SCAN+rVV10 predicts that GaCr (space group No. 129) has a D(E) averaged from about 0.2 eV below to about 0.2 eV above E_F of 0.429 states/eV per atom and a Fermi-surface average of v_F of 4.094 10⁵ m/s.
GW (G₀W₀@HSE06) gives Na3Ba3As2Bi (space group No. 189) (at 1.5 GPa) a computed lowest direct bandgap of 1.723 eV.
HSE predicts that Mg2SnCdO4 (space group No. 25) (remark: doubtful: it includes the strain energy of another functional's geometry) has a formation energy from the elements of -1.64 eV atom⁻¹.
rVV10 predicts that C6H8N2O2 (space group No. 14) has a wavenumber of the lowest-lying optical phonon at the Brillouin zone centre (negative if imaginary) of 47.27 cm⁻¹.
MACE-MPA-0 (machine-learned potential) predicts that PtMgSi (space group No. 62) has a volume of 16.2 Å³ per atom.
DFT-LDA gives GaSc3N4 (space group Imm2) a volume of 12.4 Å³ per atom.
r²SCAN predicts that Sr3Ga2SnGe (space group Imm2) has a formation energy from the elements of -0.70 eV atom⁻¹.
DFT-LDA predicts that Ta6SiC2 (space group P-6) (remark: doubtful: it includes the strain energy of another functional's geometry) has a formation energy from the elements of -0.21 eV atom⁻¹.